Simulation summary

compound	symmetry	system	functional	remark	result	expt.
ScNiAl2	Cmcm, no. 63	(170) facet, spin polarization neglected	r²SCAN	-	surface energy γ 1.75 J/m2	-
Sm3NiSi2	Pnma, no. 62	(001) facet	r²SCAN	-	work function φ 3.37 eV	-
AgGaTe2	Ibam, no. 72	-	r2SCAN+rVV10	-	crystal density 6.34 g/cm³; E_compound − E_competing phases 41 meV/atom; E_coh 3.06 eV per atom; DOS at EF 0.02 per eV per atom	AgGaTe2 (I-42d): cohesive energy 2.81 eV per atom (heat of atomization); AgGaTe2 (chalcopyrite, I-42d): density 6.05 g/cm³ (X-ray)
Al5As3Se3	Pmm2, no. 25	-	a thermal average over PBEsol's bands (fitted to HSE06's)	-	electron conductivity effective mass (HSE06) 0.391 m_e	-
Ga2VO4	Imma	temperature: 300, mass of: V, mass: 146.0	Boltzmann equation in r2SCAN+U, with V's mass set to 146	without scattering by electrons or spins	Tr(κph)/3 at T = 300 K from the phonon Boltzmann equation at the r2SCAN+U level, with one atomic species assigned a different mass 24.71 W/(m·K); phonon thermal conductivity κph in the best heat-conducting direction at 300 K with the mass of one atomic species altered (Boltzmann transport, r2SCAN with a Hubbard U correction) 26.47 W/(m·K); lattice thermal conductivity along the least conductive direction at 300 K (BTE, r2SCAN+U, atomic mass of one element modified) 23.63 W/(m·K); κL,max/κL,min at 300 K with the mass of one element modified (r²SCAN+U, BTE) 1.12; isotopically pure κ_lat at 300 K (orientational average, phonon BTE, r²SCAN+U, mass substitution on one element) 24.82 W/(m·K); a-axis lattice thermal conductivity at 300 K (BTE, r2SCAN+U, atomic mass of one element modified) 23.63 W/(m·K)	-
Ag2MgSiTe4	I-42m, no. 121	-	r²SCAN	-	highest directional κL at 300 K (r2SCAN) 1.32 W/(m·K)	-
InWO4	P2/c	-	r²SCAN	-	average volume per atom 12.0 Å³ per atom	-
Fe2Co3Ga	P-3m1, no. 164	-	r²SCAN	-	average volume per atom 11.4 Å³ per atom	-
BaSr2O	Fd-3m, no. 227	-	Meep, on r2SCAN	-	wire-grid polarizer extinction ratio at 193 nm -0.2 dB; pass-axis transmittance of the wire grid at 193 nm 20 %	-
BaSbSe2F	P-1, no. 2	-	strained cells' stresses (r2SCAN+rVV10)	-	longitudinal modulus M passed to AMSET 47 GPa	-
InTeBr	P21/c, no. 14	-	r2SCAN+rVV10	-	crystal density 5.14 g/cm³; E_compound − E_competing phases -6 meV/atom; E_coh 2.90 eV per atom	-
Ac3InS6	Cmc21	temperature: 300, mass of: Ac, mass: 88.9	Boltzmann equation in r2SCAN+rVV10, with Ac's mass set to 88.9	-	r2SCAN Boltzmann-transport lattice thermal conductivity κ_lat at 300 K, averaged over x, y and z, with the mass of one element artificially changed 3.40 W/(m·K); maximum directional κL at 300 K from the r2SCAN phonon Boltzmann transport equation with one element's mass modified 3.97 W/(m·K); lattice thermal conductivity along the least conductive direction at 300 K (BTE, r2SCAN, one element's atomic mass modified) 2.98 W/(m·K); ratio of maximum to minimum directional lattice thermal conductivity at 300 K from the Boltzmann transport equation with r2SCAN and an altered atomic mass for one element 1.34; orientationally averaged lattice thermal conductivity κl at 300 K with monoisotopic elements and mass substitution on one species (Peierls–Boltzmann equation, r2SCAN) 3.40 W/(m·K); average frequency-normalised phonon broadening at 300 K from Boltzmann transport in r2SCAN with a modified mass for one element 1.30 %	-